Relaxed structures from a DFT study of C on P's site at the In core of the 30° Shockley partial in InP (F-43m)

They can include metastable forms and reference structures, such as a clean host or a free molecule. Learned potentials proposed many of the starting structures, and made any amorphous part.

The defect in the perfect supercell (CIn288P287, charge -1), relaxed in r2SCAN:
576
Lattice="21.7031 -20.4618 0 21.7031 20.4618 0 0 0 16.707" pbc="T T T"
P 21.697 -17.91 -0.001
In 24.107 -17.054 -0.001
P 16.88 -14.502 -0.001
P 24.113 -14.495 -0.001
In 19.289 -13.646 -0.001
In 26.525 -13.639 -0.001
P 12.057 -11.087 0
P 19.292 -11.086 -0.001
P 26.53 -11.082 -0.001
In 14.469 -10.234 0
In 21.704 -10.231 0
P 14.469 -7.674 0
P 21.705 -7.673 0
P 28.946 -7.67 -0.001
In 9.645 -6.822 0
In 16.881 -6.82 0
In 24.119 -6.82 0
P 9.644 -4.263 0
P 16.882 -4.262 0
P 24.122 -4.262 0.001
In 4.814 -3.412 -0.001
In 12.055 -3.409 0
In 19.295 -3.408 0
In 26.54 -3.414 0.001
P 4.819 -0.853 -0.001
P 12.056 -0.851 0
P 26.533 -0.854 0
P 19.293 -0.85 0
In 7.23 0.002 -0.001
In 14.468 0.004 0
In 21.707 0.001 0
P 36.17 2.546 -0.001
P 7.233 2.56 0
P 14.468 2.562 0
P 21.704 2.559 0
P 28.942 2.551 0
In 9.644 3.418 -0.001
In 16.879 3.419 0
In 24.118 3.409 0
In 31.357 3.396 0
P 9.647 5.975 -0.001
P 16.877 5.976 -0.001
P 24.115 5.968 0
P 31.351 5.959 0.001
In 19.29 6.827 -0.001
In 26.528 6.818 0
In 33.761 6.815 0
P 19.287 9.383 -0.001
P 26.526 9.377 0
In 21.698 10.234 0
In 28.938 10.227 0
P 21.697 12.791 -0.001
P 28.937 12.786 0
In 24.107 13.641 -0.001
In 16.854 13.658 0.005
P 24.105 16.199 -0.002
P 34.948 -4.252 2.018
In 20.492 -17.056 2.087
P 20.497 -14.496 2.088
P 27.731 -14.493 2.087
In 15.673 -13.649 2.087
In 22.908 -13.641 2.087
P 15.675 -11.088 2.088
P 22.911 -11.083 2.088
P 30.146 -11.08 2.087
In 10.852 -10.234 2.088
In 18.086 -10.233 2.088
In 25.325 -10.228 2.087
In 32.557 -10.214 2.085
P 10.851 -7.675 2.089
P 18.087 -7.674 2.088
P 25.327 -7.671 2.088
P 32.561 -7.663 2.079
In 13.263 -6.821 2.088
In 20.5 -6.82 2.089
In 27.742 -6.817 2.085
In 34.981 -6.802 2.074
P 6.024 -4.264 2.088
P 13.263 -4.262 2.089
P 20.501 -4.261 2.089
P 27.765 -4.26 2.079
In 8.435 -3.41 2.088
In 15.675 -3.408 2.089
In 22.916 -3.411 2.089
In 30.197 -3.421 2.054
In 37.363 -3.432 2.073
P 1.197 -0.854 2.086
P 8.438 -0.851 2.088
P 15.675 -0.85 2.089
P 22.913 -0.852 2.089
P 30.154 -0.861 2.082
P 37.369 -0.864 2.079
In 3.608 -0.002 2.087
In 10.849 0.004 2.088
In 18.087 0.004 2.089
In 25.328 -0.003 2.088
In 32.581 -0.049 2.054
In 39.773 -0.01 2.085
P 32.563 2.523 2.079
P 3.613 2.557 2.087
P 10.85 2.562 2.088
P 18.085 2.562 2.088
P 25.323 2.556 2.089
P 39.786 2.552 2.087
In 6.024 3.412 2.088
In 13.262 3.419 2.087
In 20.499 3.413 2.088
In 27.738 3.404 2.088
In 34.966 3.397 2.085
P 13.261 5.976 2.086
P 20.496 5.97 2.088
P 27.734 5.964 2.089
P 34.966 5.96 2.088
In 8.44 6.827 2.087
In 15.668 6.844 2.082
In 22.909 6.821 2.089
In 30.147 6.813 2.089
P 15.661 9.403 2.071
P 22.907 9.379 2.089
P 30.144 9.373 2.089
In 18.077 10.24 2.086
In 25.318 10.23 2.089
P 18.078 12.793 2.085
P 25.317 12.789 2.088
In 20.486 13.646 2.086
In 27.729 13.639 2.088
P 20.468 16.203 2.071
In 22.883 17.049 2.081
In 33.776 -3.422 4.138
P 21.7 -17.906 4.176
In 24.11 -17.052 4.176
P 16.88 -14.497 4.176
P 24.114 -14.494 4.176
In 19.291 -13.643 4.176
In 26.525 -13.639 4.176
P 12.058 -11.088 4.177
P 19.293 -11.084 4.176
P 26.528 -11.082 4.177
In 14.469 -10.234 4.176
In 21.705 -10.23 4.176
In 28.941 -10.227 4.175
P 14.469 -7.675 4.177
P 21.707 -7.671 4.177
P 28.943 -7.671 4.176
In 9.644 -6.821 4.177
In 16.881 -6.82 4.177
In 24.121 -6.819 4.176
In 31.36 -6.821 4.169
P 9.642 -4.263 4.177
P 16.883 -4.262 4.177
P 24.13 -4.261 4.174
P 31.358 -4.264 4.172
P 38.574 -4.262 4.174
In 4.811 -3.412 4.174
In 12.055 -3.409 4.177
In 19.296 -3.408 4.178
In 26.55 -3.414 4.168
P 4.818 -0.853 4.176
P 12.056 -0.85 4.176
P 26.535 -0.855 4.175
P 33.764 -0.862 4.172
P 40.989 -0.855 4.175
P 19.293 -0.849 4.178
In 7.229 0.001 4.176
In 14.468 0.005 4.177
In 21.708 0.001 4.177
In 28.952 -0.01 4.171
In 36.175 -0.012 4.169
In 43.398 -0.003 4.176
P 7.232 2.559 4.176
P 14.467 2.562 4.176
P 21.705 2.559 4.177
P 28.944 2.55 4.175
P 36.172 2.55 4.176
In 9.643 3.414 4.176
In 16.878 3.421 4.175
In 24.119 3.409 4.178
In 31.361 3.388 4.168
In 38.581 3.404 4.175
P 9.645 5.971 4.176
P 16.874 5.979 4.171
P 24.115 5.968 4.178
P 31.353 5.952 4.174
In 12.056 6.829 4.176
In 19.289 6.826 4.176
In 26.528 6.817 4.177
In 33.762 6.813 4.176
P 12.056 9.384 4.175
P 19.286 9.382 4.175
P 26.525 9.377 4.178
In 14.467 10.242 4.173
In 21.697 10.234 4.176
In 28.938 10.226 4.178
P 14.463 12.796 4.175
P 21.697 12.792 4.174
P 28.936 12.786 4.177
In 16.875 13.644 4.176
In 24.108 13.642 4.176
P 24.102 16.2 4.171
In 19.28 17.048 4.173
In 20.493 -17.055 6.265
P 20.497 -14.495 6.265
P 27.731 -14.493 6.265
In 15.674 -13.646 6.265
In 22.908 -13.641 6.265
P 15.676 -11.086 6.265
P 22.91 -11.083 6.265
P 30.145 -11.081 6.265
In 10.852 -10.235 6.265
In 18.087 -10.232 6.265
In 25.323 -10.229 6.265
P 10.851 -7.675 6.265
P 18.088 -7.672 6.265
P 25.325 -7.671 6.265
P 32.555 -7.67 6.266
In 13.263 -6.821 6.265
In 20.501 -6.819 6.265
In 27.741 -6.82 6.266
In 34.968 -6.812 6.266
P 6.02 -4.263 6.265
P 13.262 -4.262 6.265
P 20.507 -4.26 6.265
P 27.744 -4.263 6.266
P 34.955 -4.256 6.267
In 8.433 -3.41 6.265
In 15.675 -3.408 6.265
In 22.924 -3.411 6.265
In 30.162 -3.416 6.266
In 37.369 -3.416 6.266
P 1.201 -0.853 6.265
P 8.437 -0.852 6.265
P 22.915 -0.852 6.265
P 30.15 -0.857 6.266
P 37.374 -0.856 6.266
P 15.674 -0.849 6.265
In 3.611 -0.001 6.265
In 10.848 0.003 6.265
In 18.086 0.007 6.265
In 25.331 -0.005 6.266
In 32.566 -0.016 6.266
In 39.784 -0.007 6.265
P 32.559 2.546 6.266
P 3.615 2.558 6.265
P 10.849 2.56 6.265
P 18.083 2.566 6.265
P 25.326 2.555 6.266
P 39.787 2.554 6.265
In 6.026 3.412 6.265
In 13.261 3.416 6.265
In 20.498 3.413 6.265
In 27.741 3.403 6.266
In 34.969 3.4 6.265
P 13.261 5.973 6.265
P 20.495 5.971 6.265
P 27.735 5.963 6.265
P 34.967 5.962 6.265
In 8.44 6.826 6.265
In 15.672 6.829 6.265
In 22.908 6.823 6.265
In 30.15 6.806 6.265
P 15.67 9.384 6.266
P 22.905 9.381 6.265
P 30.145 9.368 6.265
In 10.855 10.238 6.265
In 18.082 10.235 6.266
In 25.317 10.231 6.265
P 18.082 12.791 6.266
P 25.316 12.79 6.265
In 20.492 13.643 6.266
In 27.728 13.64 6.265
P 20.49 16.2 6.266
In 22.899 17.05 6.265
P 21.7 -17.906 8.354
In 24.11 -17.052 8.354
P 16.88 -14.497 8.354
P 24.114 -14.494 8.354
In 19.291 -13.643 8.354
In 26.526 -13.639 8.354
P 12.058 -11.088 8.353
P 19.293 -11.084 8.354
P 26.528 -11.082 8.354
In 14.469 -10.234 8.354
In 21.706 -10.23 8.354
In 28.941 -10.227 8.355
P 14.469 -7.675 8.353
P 21.707 -7.671 8.354
P 28.943 -7.671 8.355
In 9.644 -6.821 8.353
In 16.881 -6.821 8.354
In 24.121 -6.819 8.355
In 31.36 -6.82 8.363
P 9.642 -4.263 8.353
P 16.883 -4.262 8.353
P 24.13 -4.261 8.357
P 31.359 -4.264 8.361
P 38.574 -4.262 8.358
In 4.811 -3.412 8.355
In 12.055 -3.409 8.353
In 19.296 -3.408 8.352
In 26.55 -3.414 8.363
In 33.776 -3.422 8.397
P 4.818 -0.853 8.354
P 12.056 -0.85 8.354
P 26.535 -0.855 8.356
P 33.764 -0.862 8.361
P 40.989 -0.855 8.356
P 19.293 -0.849 8.353
In 7.229 0.001 8.354
In 14.468 0.005 8.354
In 21.708 0.001 8.353
In 28.952 -0.01 8.36
In 36.175 -0.012 8.363
In 43.398 -0.003 8.354
P 7.232 2.559 8.354
P 14.467 2.562 8.354
P 21.705 2.559 8.353
P 28.943 2.55 8.356
P 36.172 2.55 8.355
In 9.643 3.414 8.354
In 16.878 3.421 8.356
In 24.119 3.409 8.353
In 31.361 3.388 8.363
In 38.581 3.404 8.355
P 9.645 5.971 8.354
P 16.874 5.979 8.359
P 24.115 5.968 8.353
P 31.353 5.952 8.356
In 12.056 6.829 8.355
In 19.289 6.826 8.355
In 26.528 6.818 8.353
In 33.762 6.813 8.354
P 12.056 9.383 8.356
P 19.286 9.382 8.357
P 26.525 9.377 8.353
In 14.467 10.242 8.358
In 21.698 10.235 8.355
In 28.938 10.226 8.352
P 14.463 12.796 8.358
P 21.698 12.792 8.357
P 28.936 12.786 8.353
In 16.875 13.644 8.357
In 24.108 13.642 8.354
P 24.101 16.2 8.359
In 19.28 17.048 8.358
In 20.492 -17.056 10.443
P 20.497 -14.496 10.442
P 27.731 -14.492 10.443
In 15.674 -13.649 10.443
In 22.908 -13.641 10.442
P 15.675 -11.088 10.442
P 22.912 -11.082 10.442
P 30.146 -11.079 10.443
In 10.852 -10.234 10.441
In 18.086 -10.233 10.442
In 25.325 -10.228 10.444
In 32.557 -10.214 10.446
P 10.851 -7.675 10.441
P 18.087 -7.674 10.442
P 25.327 -7.67 10.443
In 13.263 -6.821 10.442
In 20.5 -6.82 10.442
In 27.743 -6.816 10.446
P 6.024 -4.264 10.442
P 13.263 -4.262 10.441
P 20.501 -4.261 10.441
In 8.436 -3.41 10.442
In 15.675 -3.408 10.441
In 22.916 -3.41 10.442
P 1.197 -0.854 10.444
P 8.438 -0.851 10.442
P 15.675 -0.85 10.442
P 22.913 -0.852 10.442
P 30.154 -0.861 10.45
In 3.608 -0.002 10.443
In 10.849 0.004 10.442
In 18.087 0.004 10.441
In 25.328 -0.003 10.444
In 39.773 -0.01 10.445
P 3.613 2.557 10.443
P 10.85 2.562 10.443
P 18.085 2.562 10.442
P 25.323 2.556 10.442
P 39.786 2.552 10.443
In 6.024 3.412 10.442
In 13.262 3.419 10.443
In 20.499 3.413 10.442
In 27.738 3.404 10.444
In 34.966 3.397 10.446
P 13.261 5.976 10.444
P 20.496 5.97 10.442
P 27.734 5.964 10.442
P 34.966 5.959 10.442
In 8.44 6.827 10.443
In 15.669 6.844 10.449
In 22.909 6.822 10.442
In 30.147 6.813 10.441
P 22.907 9.379 10.442
P 30.144 9.374 10.441
In 18.077 10.24 10.445
In 25.319 10.23 10.442
P 18.078 12.794 10.448
P 25.317 12.789 10.442
In 20.485 13.646 10.445
In 27.729 13.639 10.442
In 22.883 17.049 10.449
P 32.561 -7.663 10.453
In 34.981 -6.802 10.46
P 27.765 -4.259 10.452
P 34.949 -4.253 10.516
In 30.197 -3.42 10.479
In 37.363 -3.433 10.46
P 37.369 -0.864 10.453
In 32.582 -0.049 10.479
P 32.563 2.523 10.452
P 15.661 9.403 10.46
P 20.468 16.203 10.461
P 21.697 -17.91 12.531
In 24.107 -17.054 12.531
P 16.88 -14.502 12.531
P 24.114 -14.495 12.531
In 19.289 -13.646 12.531
In 26.525 -13.639 12.531
P 12.057 -11.087 12.53
P 19.292 -11.086 12.53
P 26.53 -11.082 12.532
In 14.469 -10.234 12.53
In 21.704 -10.231 12.53
In 28.944 -10.224 12.534
P 14.469 -7.674 12.53
P 21.705 -7.673 12.53
P 28.946 -7.669 12.532
In 9.645 -6.822 12.53
In 16.881 -6.82 12.53
In 24.119 -6.82 12.53
P 9.644 -4.263 12.53
P 16.882 -4.262 12.53
P 24.122 -4.262 12.53
In 4.814 -3.411 12.53
In 12.055 -3.409 12.53
In 19.295 -3.408 12.53
In 26.54 -3.414 12.531
P 4.819 -0.853 12.53
P 12.056 -0.851 12.53
P 26.533 -0.854 12.531
P 40.98 -0.86 12.533
P 19.293 -0.85 12.53
In 7.23 0.002 12.53
In 14.468 0.004 12.53
In 21.707 0.001 12.53
In 28.952 -0.01 12.539
In 43.389 -0.008 12.532
P 36.17 2.545 12.532
P 7.233 2.56 12.531
P 14.468 2.562 12.53
P 21.704 2.559 12.53
P 28.941 2.551 12.531
In 9.644 3.418 12.531
In 16.879 3.419 12.53
In 24.118 3.409 12.531
In 31.357 3.397 12.53
In 38.578 3.398 12.534
P 9.647 5.975 12.531
P 16.877 5.976 12.531
P 24.115 5.968 12.53
P 31.351 5.959 12.53
In 12.057 6.838 12.533
In 19.29 6.827 12.531
In 26.528 6.818 12.53
In 33.761 6.815 12.53
P 12.058 9.393 12.534
P 19.287 9.383 12.532
P 26.526 9.377 12.53
In 21.698 10.234 12.53
In 28.938 10.227 12.53
P 21.697 12.791 12.532
P 28.937 12.786 12.53
In 24.107 13.641 12.531
In 16.854 13.658 12.528
P 24.105 16.199 12.531
In 31.36 -6.804 12.553
P 31.427 -4.255 12.559
P 38.517 -4.254 12.583
P 33.777 -0.932 12.559
In 36.158 -0.019 12.552
In 14.455 10.291 12.551
P 14.437 12.845 12.583
In 19.228 17.042 12.551
In 33.921 -3.526 12.805
In 20.479 -17.069 14.618
P 20.492 -14.506 14.618
P 27.739 -14.486 14.618
In 15.674 -13.647 14.618
In 22.902 -13.647 14.618
P 15.675 -11.086 14.618
P 22.908 -11.087 14.619
P 30.166 -11.061 14.619
In 10.852 -10.234 14.618
In 18.086 -10.232 14.618
In 25.321 -10.231 14.619
In 32.579 -10.172 14.619
P 10.851 -7.675 14.618
P 18.087 -7.673 14.619
P 25.322 -7.674 14.619
P 32.614 -7.618 14.62
In 13.263 -6.821 14.618
In 20.5 -6.82 14.619
In 27.738 -6.82 14.619
In 34.964 -6.487 14.62
P 6.024 -4.264 14.618
P 13.263 -4.263 14.618
P 20.502 -4.261 14.619
P 27.742 -4.263 14.619
C 34.965 -4.266 14.621
In 37.058 -3.526 14.62
In 8.435 -3.41 14.618
In 15.675 -3.408 14.618
In 22.917 -3.41 14.619
In 30.168 -3.433 14.62
P 1.199 -0.854 14.618
P 8.438 -0.852 14.618
P 15.675 -0.85 14.619
P 22.912 -0.852 14.619
P 30.157 -0.865 14.619
P 37.342 -0.932 14.62
In 3.61 0 14.618
In 10.849 0.003 14.618
In 18.087 0.005 14.619
In 25.327 -0.003 14.619
In 32.582 -0.019 14.619
In 39.739 -0.046 14.619
P 32.557 2.545 14.619
P 39.775 2.526 14.619
P 3.616 2.559 14.618
P 10.851 2.561 14.619
P 18.085 2.563 14.619
P 25.323 2.556 14.619
In 6.028 3.417 14.619
In 13.262 3.418 14.619
In 20.498 3.413 14.619
In 27.738 3.405 14.619
In 34.967 3.401 14.619
P 13.262 5.975 14.619
P 20.497 5.97 14.619
P 27.733 5.965 14.619
P 34.966 5.963 14.618
In 8.448 6.842 14.619
In 15.671 6.838 14.618
In 22.909 6.822 14.619
In 30.147 6.812 14.619
P 15.669 9.393 14.619
P 22.906 9.38 14.619
P 30.144 9.373 14.618
In 18.079 10.247 14.619
In 25.318 10.23 14.619
P 18.07 12.799 14.62
P 25.317 12.788 14.618
In 20.479 13.641 14.619
In 27.728 13.64 14.619
P 20.48 16.198 14.619
In 22.89 17.049 14.618
In 33.919 -3.526 16.437
In 28.944 -10.224 16.704
In 31.36 -6.805 16.687
P 31.426 -4.255 16.681
P 38.517 -4.254 16.657
P 33.777 -0.932 16.681
P 40.98 -0.86 16.704
In 28.952 -0.01 16.7
In 36.158 -0.018 16.686
In 43.389 -0.008 16.705
In 38.578 3.398 16.703
In 12.057 6.838 16.705
P 12.058 9.392 16.704
In 14.455 10.291 16.687
P 14.436 12.846 16.658
In 19.228 17.042 16.687
